With rev-vdW-DF2, we obtain for one Li atom on defect-free freestanding single-layer 1H-TaS2 (at the saddle point for penetration through the sheet) a distance from the sheet's mid-plane of 0.00 Å, a Bader charge of Li of 0.79 e, a Hirshfeld moment of Li of 0.00 μB, a net spin moment of 0 μB, a shortest Li-Ta distance of 2.25 Å and a shortest Li-S distance of 2.40 Å.
Calculations on W at the Al position in ordered Sc0.125Al0.875N (space group Cm) (ordered compound, not a random alloy, Wyckoff site 2a, 4 × N at d_avg = 1.91 Å, Δμi = 0 for every element i (relative to the pure element)) with r2SCAN with HSE06 band edges (remark: not checked against measurements) yield a formation energy with Fermi level in mid gap of 4.60 eV and a most stable charge with Fermi level in mid gap of 1 e.
With r2SCAN meta-GGA, we obtain for an interstitial N2 molecule in amorphous In-Ga-Zn oxide (In:Ga:Zn = 2:1:1) (EF = E_CBM, with respect to N2(g), site bordering a void, geometry at charge 0: N2 molecule, one N with d(N–Zn) = 2.24 Å, the other without metal bonds) (remark: a learned potential made the glass; not checked against measurements; without dispersion; one site in one model) a formation energy (charge 0) of 1.13 eV.
With a collision-limit estimate on PBE0-D3(BJ), we obtain for the gas-phase reaction [Cu(OtBu)]2 → 2 Cu(OtBu) (remark: not checked against measurements) a log10 of an upper bound on the high-pressure rate constant in s⁻¹ (200 °C) of -5.3, a log10 of an upper bound on the high-pressure rate constant in s⁻¹ (300 °C) of -1.0 and a log10 of an upper bound on the high-pressure rate constant in s⁻¹ (400 °C) of 2.0.
Calculations on the band of the Ge-H stretch of GeH bonded to Ge and two Si (one mode per cell) at the reacting site after the step SiH4(g) → SiH3* + H* (at two bonded surface atoms (bare Ge and bare Ge)) on otherwise H-terminated Si(110) (cell covering 1.3 square nanometres) with rev-vdW-DF2 (remark: the product may have lower forms) yield a mean length of the stretching bonds of 1.557 Å.
Calculations on AlH(CH3)2* → AlH(CH3)* + CH3* on the Al/Sc-terminated Al3Sc(111) surface with 16.4 preadsorbed Al atoms/nm² (1.16 nm² of surface per periodic cell) with optB88-vdW//rev-vdW-DF2 (remark: the same calculation in rev-vdW-DF2 missed its lab check on clean surfaces' barriers; the surface itself rearranges; the layer rearranges into a lower form than its reference; an adsorbed state may be short-lived; counts from the reactant's rearranged layer) yield an activation barrier from the adsorbed reactant of 0.56 eV.
With RPBE//rev-vdW-DF2, we obtain for CHCC(C)CHCHC* → CHCCCHCHC* + C* on Ir(211) (remark: not checked against measurements) a reaction energy (each species adsorbed separately) of -0.04 eV.
Calculations on an O vacancy near the interface of Hf0.5Zr0.5O2/SiO2 on Si(001) (0.9 Å into the amorphous Hf0.5Zr0.5O2 from interface 3, the second interface of SiO2 with Hf0.5Zr0.5O2, at a site bonded to 1 Si + 2 Zr, Fermi level at the VBM of Si, against O2 molecules) with r2SCAN meta-GGA (remark: one site in one model; not checked against measurements) yield a formation energy (charge +1) of 6.66 eV, a formation energy (charge 0) of 6.09 eV and a formation energy (charge -1) of 7.10 eV.
With r2SCAN meta-GGA, we obtain for an O atom (bonded to 3 In and 1 Zn; 3.27 Å from the defect) at interstitial H (charge -1; as H on metal; nearest metals Zn at 1.7 Å, In at 1.8 Å, Zn at 2.7 Å, Zn at 2.8 Å and Zn at 2.8 Å) in amorphous In-Zn-O with In:Zn = 1:1 (remark: such values missed their lab check; a learned potential made the glass; usually not the lowest form at this charge) a quadrupole coupling C_Q of ¹⁷O of -2.59 MHz and a field-gradient asymmetry η of 0.59.
Calculations on N_O in amorphous In-Ga oxide (In:Ga = 1:1) (O site with Ga–O = 2.02 Å and In–O = 2.09, 2.17, 2.33 Å before defect formation) with HISS (remark: a learned potential made the glass; not checked against measurements, and a related check on crystals missed; a single hole may be bound too weakly; one site in one model) yield an effective correlation energy U of -0.35 eV.
With r2SCAN meta-GGA, we obtain for monoclinic ZrO2 (P21/c) alloyed with Si at 6.25% of the metal sites (polar-phase (001) in-plane lattice, ε∥ = -2%, this phase in its lowest-energy epitaxial orientation, single quasirandom Zr30Si2O64 supercell) (remark: not checked against measurements; the monoclinic phase is strongly distorted) a shortest edge of the pseudocubic cell of 4.958 Å, a middle edge of the pseudocubic cell of 5.222 Å and a longest edge of the pseudocubic cell of 5.453 Å.
Calculations on the aqueous reaction H2O + SiH(GeH3)2(SiH3) → SiH(OH)(GeH3)(SiH3) + GeH4 (undissociated molecules at 1 mol/L in pure water, no explicit solvent) with LC-ωPBE-D3(BJ)/SMD//B3LYP-D4 (remark: checked against only a few measurements) yield a Gibbs energy of reaction at 25 °C of -37.7 kJ/mol.
Calculations on the removal of one surface atom as NH3(g) on (0001) face of beta-Si3N4 bearing, per square nanometer, 6.0 F and 6.0 NH, then modified by adsorption of 2.7 HF per square nanometer (simulation cell with a 1.50 nm² cross-section parallel to the surface) with rev-vdW-DF2//r2SCAN+rVV10 (remark: not checked against measurements; a rebuilt layer, which a real surface needn't reach; an upper bound) yield a removal energy (at the easiest site found, with any ligands taken from the surface) of 6.79 eV.
Calculations on Si at the In position in ZnInGaO4 (space group R3m) (ordered structure, charge state +1, phonon-carrier scattering neglected, defect concentration 1×10²⁰ cm⁻³, directionally averaged) with PBEsol (partly with r2SCAN force constants) + T-matrix and Boltzmann transport (remark: the same calculation in r2SCAN missed its lab check on dopants that give free carriers; the defect's scattering is probably a little low; the real, disordered material conducts heat much less well; probably a little high, from the phonon mesh) yield a reduction of the lattice thermal conductivity at 300 K of 11 % and an added thermal resistivity at 300 K of 5.6 m K/kW.
With scalar-relativistic Hartree-Fock, we obtain for an isolated pair of neutral Kr and Pd atoms (lowest electronic state found, head-on collision, by centre-of-mass energy) (remark: not checked against measurements) a distance of closest approach (at 1 eV) of 2.259 Å, a distance of closest approach (at 3 eV) of 1.975 Å, a distance of closest approach (at 10 eV) of 1.686 Å, a distance of closest approach (at 30 eV) of 1.423 Å, a distance of closest approach (at 100 eV) of 1.141 Å and a distance of closest approach (at 300 eV) of 0.907 Å.
With HSE06 hybrid DFT, we obtain for O-vacancy defect in an a-In-Ga-O film composition of In:Ga = 2:1 (atomic) (site-averaged (5 sites), O site coordinated by 1 In + 2 Ga) (remark: a learned potential made the glass; not checked against measurements; the RPA puts such levels lower in energy; leaves out sites that trap nothing; some of its traps are shallow in r2SCAN, and may ionise in a larger cell) a transition level below conduction band (+2/0, after any downhill hop at each charge) of -0.75 eV.
Calculations on an In atom (bonded to 6 O; 3.49 Å from the defect) at an O vacancy (charge +2; the missing O was bonded to 1 Ga and 3 Zn; nearest metals Ga at 2.1 Å, Zn at 2.2 Å, Zn at 2.3 Å, Zn at 2.7 Å and Zn at 3.2 Å) in amorphous mixed oxide of indium, gallium and zinc in the atomic proportions 2:1:2 with LAK on r2SCAN geometries (remark: such values missed their lab check, which had only other elements; a learned potential made the glass; includes a lasting rearrangement of the glass) yield a quadrupole coupling C_Q of ¹¹⁵In of 152 MHz.
Calculations on HBr/TiO2(110) (rutile, 7.8 molecules nm⁻² adsorbed on the clean surface) (simulation cell with a 1.15 nm² cross-section parallel to the surface) with r2SCAN+rVV10 (remark: from a provisional projection; sensitive to the slab's thickness) yield a mean Br-Ti ICOHP (added Br bonded to 1 Ti) of -4.13 eV and a mean Br-Ti bond order ICOBI (added Br bonded to 1 Ti) of 0.99.
Calculations on the first transition state in the aqueous cleavage of the Si-Si bond of SiH3-SiH3 (a cluster model of silicon) by HF2⁻ (3 further explicit waters, etchant at 1 mol/L, associative path; at this point: Si-F forms and 2 H transfers) with ωB97M-V/SMD//B3LYP-D4 yield a Si-Si Wiberg bond order (bond to the leaving group) of 0.91, an intrinsic atomic orbital charge on the central Si of 0.56 e, an intrinsic atomic orbital charge on the leaving Si of 0.26 e and a Si-F Wiberg bond order (forming bond) of 0.19.
With optB88-vdW//rev-vdW-DF2, we obtain for CHNH2* → CNH2* + H* on W(110) (remark: not checked against measurements) a reaction energy (each species adsorbed separately) of -0.57 eV.
Calculations on the aqueous cleavage of the Hf-O bond of Hf(OH)3-OZr(OH)3 (a cluster model of doped or mixed HfO2) by water (hydrolysis in pure H₂O, 3 explicit waters in addition to the reactants) with ωB97M-V/SMD//B3LYP-D4 (remark: this method missed its lab check; includes the metal's uptake of water; the metal may hold too few waters; forms with a further bridge, which can be much lower, were left out) yield a Gibbs energy of the reactant complex relative to the separated reactants (25 °C) of -80.1 kJ/mol, a Gibbs energy of the transition state relative to the separated reactants (Hf-O breaks, 25 °C) of -20.3 kJ/mol and a Gibbs energy of the product complex relative to the separated reactants (25 °C) of -25.6 kJ/mol.
Calculations on Si-N bond scission by aqueous H3PO4 in Si(NH2)(OH)2-NH2 (a model cluster for Si3N4) (extra explicit waters: 3, etchant: 1 M, mechanism: associative) with ωB97M-V/SMD//B3LYP-D4 (remark: this method missed its lab check; the change with temperature is unreliable; ωB97M-V's Si-N barriers are far below those from measured etch rates) yield a Gibbs energy barrier at 80 °C (largest rise from the reactants or any minimum reached first) of 33.6 kJ/mol, a log10 of the Eyring rate per bond in s⁻¹ (80 °C, 1 mol/L of etchant) of 7.9, a Gibbs energy barrier at 160 °C (largest rise from the reactants or any minimum reached first) of 32.8 kJ/mol and a log10 of the Eyring rate per bond in s⁻¹ (160 °C, 1 mol/L of etchant) of 9.0.
Calculations on the ligand-exchange reaction [Cu(H2O)4]⁺ + C2H8N2 → [Cu(C2H8N2)(H2O)]⁺ + 3 H2O in aqueous solution (ligand, in any protonation state: ethylenediamine) with LC-ωPBE-D3(BJ)/SMD//B3LYP-D4 with no outer waters (remark: the same calculation in ωB97M-V/SMD missed its lab check; the method's mean absolute error on like measurements is 8.8 log units) yield a log10 of the binding constant at 25 °C of 14.7.
Calculations on a free-standing (101) film of 4 cation layers cut from polar orthorhombic (Pca21) HfO2 (polar axis c, with 3 H2O taken up on each face and 1 × (H⁺ taken off on the positive face and H⁺ added on the negative face) per 36 Å² cell) with LDA on r2SCAN+rVV10 geometries (remark: not checked against measurements) yield a surface energy (mean of both faces, relative to the crystal and free H2O at 0 K) of -0.5 J/m², an energy relative to the bulk monoclinic (P21/c) phase and free H2O at 0 K of -210.1 meV per cation, an energy of the crystal that it was cut from relative to the bulk monoclinic (P21/c) phase of 48.6 meV per cation and an energy change from the bare film (per cell, taking up H2O, negative if favorable) of -11.243 eV.
With r2SCAN+rVV10, we obtain for a bilayer of PtSSe (S-Pt-Se from the bottom) on H-MoTe2 with its upper layer shifted 5/6 of the cell's long diagonal from AbA AcB stacking (sites lettered from the bottom, anions in capitals, strained to a common lattice, AbA BaC is at 1/3) (remark: not checked against measurements) an energy relative to AbA BaC stacking of 63.32 meV per unit cell, an interlayer spacing between the facing atomic planes of 3.644 Å and an electrostatic potential step (vacuum above minus below) of 498.5 mV.
With RPBE ΔSCF on r2SCAN+rVV10 geometries, we obtain for a surface Ru atom (bonded to 9 Ru, and to O and C of the adsorbate; 1.2 Å below the adsorbate-free surface's top heavy atom; one of 3 alike) beside intact adsorbed tricarbonyl(2,3-dimethylbutadiene)ruthenium on Ru(0001), with a quarter layer of O in hcp hollows (2×2) (coverage 0.99 per nm²) (remark: its lab check passed, but had no case like this; at best metastable, as a reacted form is lower) a core-level Ru 3d5/2 binding energy (from the Fermi level, calibrated to one measured line) of 279.85 eV and a core-level Ru 3d5/2 binding-energy shift (relative to the substrate's own line) of -0.15 eV.
With r2SCAN-D4//ωB97X-D3(BJ), we obtain for the gas-phase dissociative electron attachment e⁻ + PCl2(NEt2) → PCl(NEt2) + Cl⁻ (remark: not checked against measurements) a thermochemical threshold energy at 0 K of -0.13 eV.
Calculations on the reaction Mo((CH3)3CN)2(C2H5)Cl* → Mo((CH3)3CN)2(C2H4)Cl* + H* on Mo(110) with rev-vdW-DF2 (remark: this method puts whole depositions too far uphill; a bond is so stretched that an adsorbate may be little more than its pieces) yield a reaction energy (each species adsorbed separately) of -0.76 eV.
Calculations on an In atom (bonded to 5 O; to 6 O without the defect; 2.45 Å from the defect) at an O vacancy (charge 0; the missing O was bonded to 3 In; nearest metals In at 1.9 Å, In at 2.5 Å, In at 2.5 Å, In at 3.1 Å and In at 3.3 Å) in amorphous In-Zn-O with In:Zn = 5:1 with LAK on r2SCAN geometries (remark: such values missed their lab check, which had only other elements; a learned potential made the glass; it may ionize in a larger cell) yield a quadrupole coupling C_Q of ¹¹⁵In of -228 MHz.
Calculations on a 0°-aligned WSe2 bilayer undergoing interlayer slip from AbA-BcB to AbA-CaC stacking (-1% equibiaxial strain, bottom-up stacking notation, uppercase anions) with optB86b-vdW (remark: not checked against measurements; sensitive to the choice of valence shells) yield an energy of a shear domain wall (Frenkel-Kontorova model) of 0.951 eV/nm, an energy of a tensile domain wall (Frenkel-Kontorova model) of 1.485 eV/nm and a width of a tensile domain wall (Frenkel-Kontorova model) of 6.79 nm.
Calculations on Ta3Ga2 (space group P4/mbm) (r2SCAN structure) with HSE06 hybrid DFT yield a mean Fermi velocity of 6.80 ×10⁵ m/s.
With r2SCAN meta-GGA, we obtain for Li at the Zn position next to N at the O position in B4 ZnO (charge -1, C3v symmetry, atom: the defect's N, with 3 Zn and 1 Li as neighbours) an on-site force constant (stiffest axis, with all other atoms held) of 17.8 eV/Å², an on-site force constant (middle axis, with all other atoms held) of 17.7 eV/Å² and an on-site force constant (softest axis, with all other atoms held) of 6.03 eV/Å².